Calculated properties

Bi2HfO2(O2)Se (space group Pc) | r2SCAN+rVV10 | volume 17 Å³/atom
Ga2Te5 (digallium pentatelluride) (space group I4/m), without spin polarization | r²SCAN | G 18 GPa | Young's modulus (Y) 40 GPa
YPtB (space group P213) | GGA-PBE | net magnetization 0.0 μB per atom
RbAlSiS4 (space group I-4) | a fit to the RPA's screening (on r2SCAN's bands) | inverse screening length 1.20 Å⁻¹
CsTlCd2Cl6 (space group P-6m2) | r²SCAN | volume 29 Å³/atom
NbSBr (space group R3m) | optB86b-vdW | volume 22 Å³/atom
CdVI4 (space group Cm) | GGA-PBEsol | calculated direct gap E_g^dir 0.79 eV
Na7Mn2Cl8F3 (space group R-3m) | r²SCAN | net magnetization 0.0 μB per atom
K2CoO2 (space group Cmcm) | r2SCAN+rVV10 | calculated bandgap 1.2 eV
AgPtBr5 (space group P-1) | r2SCAN+rVV10 | enthalpy of formation -0.4 eV atom⁻¹
Fe3O4 (ferroferric oxide) (space group Imma) | r2SCAN+rVV10 | enthalpy of formation -1.7 eV atom⁻¹ [experiment: Fe3O4 (cubic, Fd-3m): formation enthalpy = -1120.5 kJ/mol, or -1.659 eV/atom (298 K)]
YbCuAs (space group P-62m) | r²SCAN | G 44 GPa | Young's modulus (Y) 112 GPa